Crystal; Space group; System; Functional; Result
tetragonal Br5LiNa4; I4/mmm, tetragonal; [001] axis strained uniaxially by +1%; r2SCAN; calculated band gap 5.00 eV
rhombohedral CHfSiTi; R3m, rhombohedral; under biaxial strain of +4.5% in the (0001) plane; r2SCAN; "density of states within about 0.2 eV of the Fermi level 0.434 states/eV per atom; mean Fermi velocity 4.555 10⁵ m/s; mean in-plane stress, positive in tension 10.02 GPa"
monoclinic Lu2MnNiO6; P21/c, monoclinic; -; r2SCAN; largest spin moment on one atom 2.970 μB
monoclinic Ge2S3SeSn2; Pm, monoclinic; -; PBEsol; volume 22.3 Å³/atom